When ilmenite-type CuVO3 in R-3 (wavelength: 480) is calculated with HSE06 with independent particles, the absorption coefficient at 480 nm on HSE06's bands is 53.99 per μm and the electronic permittivity by independent particles on HSE06's bands is 11.02.